{"formula": "half-Heusler TiNiSi", "case": "temperature: 300, bands: hse06, carriers: holes, doping: 19", "xc": "phonons at Γ and the response to a field (r2SCAN)", "static permittivity, as AMSET was given it": 25.9, "polar phonon's effective energy [meV]": 44}
{"formula": "SrLaZrTaO4N2", "sg": "P21", "xc": "HSE06, of the electrons alone, at long wavelengths", "birefringence": 0.116, "refractive index": 2.359}
{"formula": "Sn17Te7S24Cl20", "sg": "P1, no. 1", "xc": "r2SCAN+rVV10", "density [g/cm³]": 3.77, "energy above competing phases [meV/atom]": 27, "cohesive energy [eV/atom]": 3.28}
{"formula": "KFeSiO4", "sg": "Pna21, no. 33", "xc": "r2SCAN+U+rVV10", "volume [Å³ per atom]": 14.7}
{"formula": "Pd3S", "sg": "Cmcm, no. 63", "xc": "DFT-r2SCAN", "bulk modulus [GPa]": 126}
{"formula": "Ba3Ti3O6(BO3)2", "sg": "P31m, no. 157", "xc": "DFT-r2SCAN", "net moment [μB per atom]": 0.00}
{"formula": "LiLaMg2(210) surface", "sg": "Fm-3m, no. 225", "xc": "DFT-r2SCAN", "work function [eV]": 2.89}
{"formula": "CoAlO2", "sg": "R-3m, no. 166", "xc": "DFT-r2SCAN", "remark": "the magnetic order is undecided", "largest atomic moment [μB]": 1.94, "magnetisation [T]": 0.59, "size of the spin polarisation at Fermi level [%]": 100}
{"formula": "LiCoGa2", "sg": "Fm-3m, no. 225", "xc": "r2SCAN+rVV10", "share of sunlight that a flat surface absorbs [%]": 39, "transmittance of daylight through a film 10 nm thick [%]": 29, "plasmonic quality −ε1/ε2 at 633 nm": 0.03, "reflectance at 633 nm [%]": 49, "redness a* less yellowness b*": -12}
{"formula": "Zr3Al3N(110) surface", "sg": "Fd-3m, no. 227", "xc": "DFT-r2SCAN", "surface energy [J/m²]": 1.84}
{"formula": "Zn2SnSiAs4", "sg": "I-42m, no. 121", "xc": "r2SCAN+rVV10", "energy of formation [eV per atom]": -0.24}
{"formula": "yttrium tungstate", "sg": "R-3c, no. 167", "xc": "DFT-r2SCAN", "net moment [μB per atom]": 0.00}